First-principles data

- Hf in P63/mmc, H_i, H2 partial pressure of 1 bar, provided no compound precipitates: r2SCAN+rVV10 on rescaled r2SCAN geometries (remark: beyond the dilute limit, so only a formal value) log10 of the equilibrium concentration of dissolved H in atoms per host atom at 100 °C 2.7, log10 of the equilibrium concentration of dissolved H in atoms per host atom at 400 °C 0.2, log10 of the equilibrium concentration of dissolved H in atoms per host atom at 800 °C -1.0
- Pt in Fm-3m, H trapped at a vacancy, vacancies in equilibrium, under 1 bar of H2, if no compound forms: r2SCAN+rVV10 on rescaled r2SCAN geometries (remark: not checked against measurements; run without spin, though r2SCAN would give the crystal moments) log10 of the equilibrium concentration of dissolved H in atoms per host atom at 100 °C -11.6, log10 of the equilibrium concentration of dissolved H in atoms per host atom at 400 °C -7.6, log10 of the equilibrium concentration of dissolved H in atoms per host atom at 800 °C -5.6
- Nb in Im-3m, H_i, H2 partial pressure of 1 bar, provided no compound precipitates: r2SCAN+rVV10 on rescaled r2SCAN geometries (remark: beyond the dilute limit, so only a formal value) log10 of the equilibrium concentration of dissolved H in atoms per host atom at 100 °C 3.7, log10 of the equilibrium concentration of dissolved H in atoms per host atom at 400 °C 0.8, log10 of the equilibrium concentration of dissolved H in atoms per host atom at 800 °C -0.6
- IrAl in Pm-3m, H_i, H2 partial pressure of 1 bar, provided no compound precipitates: r2SCAN meta-GGA (remark: not checked against measurements; the real crystal is probably full of vacancies, unlike this ideal one) log10 of the equilibrium concentration of dissolved H in atoms per host atom at 100 °C -26.4, log10 of the equilibrium concentration of dissolved H in atoms per host atom at 400 °C -16.1, log10 of the equilibrium concentration of dissolved H in atoms per host atom at 800 °C -11.3
- Fe in Im-3m, H_i, ferromagnetic, p(H2) = 1 bar, assuming no compound formation: r2SCAN on rescaled RPBE geometries (remark: this functional tends to overestimate metals' moments) log10 of the equilibrium concentration of dissolved H in atoms per host atom at 100 °C -4.1, log10 of the equilibrium concentration of dissolved H in atoms per host atom at 400 °C -3.5, log10 of the equilibrium concentration of dissolved H in atoms per host atom at 800 °C -3.3
- V2AlC in P63/mmc, interstitial H, under 1 bar of H2, if no compound forms: RPBE on rescaled r2SCAN geometries (remark: not checked against measurements) log10 of the equilibrium concentration of dissolved H in atoms per host atom at 100 °C -9.5, log10 of the equilibrium concentration of dissolved H in atoms per host atom at 400 °C -6.9, log10 of the equilibrium concentration of dissolved H in atoms per host atom at 800 °C -5.6
- Ta in Im-3m, H_i, H2 partial pressure of 1 bar, provided no compound precipitates: r2SCAN+rVV10 on rescaled r2SCAN geometries (remark: beyond the dilute limit, so only a formal value) log10 of the equilibrium concentration of dissolved H in atoms per host atom at 100 °C 3.5, log10 of the equilibrium concentration of dissolved H in atoms per host atom at 400 °C 0.7, log10 of the equilibrium concentration of dissolved H in atoms per host atom at 800 °C -0.6
- RuSi in Pm-3m, H_i, H2 partial pressure of 1 bar, provided no compound precipitates: PBEsol on rescaled r2SCAN geometries (remark: not checked against measurements) log10 of the equilibrium concentration of dissolved H in atoms per host atom at 100 °C -25.3, log10 of the equilibrium concentration of dissolved H in atoms per host atom at 400 °C -15.2, log10 of the equilibrium concentration of dissolved H in atoms per host atom at 800 °C -10.6
- Al in Fm-3m, H bound to a monovacancy, vacancies in thermal equilibrium, H2 partial pressure of 1 bar, neglecting compound formation: RPBE on rescaled r2SCAN geometries (remark: not checked against measurements) log10 of the equilibrium concentration of dissolved H in atoms per host atom at 100 °C -17.3, log10 of the equilibrium concentration of dissolved H in atoms per host atom at 400 °C -10.7, log10 of the equilibrium concentration of dissolved H in atoms per host atom at 800 °C -7.6
- TiSi2 in Cmcm, H_i, H2 partial pressure of 1 bar, provided no compound precipitates: r2SCAN meta-GGA (remark: not checked against measurements) log10 of the equilibrium concentration of dissolved H in atoms per host atom at 100 °C -19.0, log10 of the equilibrium concentration of dissolved H in atoms per host atom at 400 °C -12.0, log10 of the equilibrium concentration of dissolved H in atoms per host atom at 800 °C -8.8
- RuO2 in P42/mnm, H_i, H2 partial pressure of 1 bar, provided no compound precipitates: r2SCAN meta-GGA (remark: not checked against measurements; run without spin, though r2SCAN would give the crystal moments) log10 of the equilibrium concentration of dissolved H in atoms per host atom at 400 °C -2.5, log10 of the equilibrium concentration of dissolved H in atoms per host atom at 800 °C -2.9
- TiB2 in P6/mmm, interstitial H, under 1 bar of H2, if no compound forms: RPBE on rescaled r2SCAN geometries (remark: not checked against measurements) log10 of the equilibrium concentration of dissolved H in atoms per host atom at 100 °C -25.7, log10 of the equilibrium concentration of dissolved H in atoms per host atom at 400 °C -15.8, log10 of the equilibrium concentration of dissolved H in atoms per host atom at 800 °C -11.2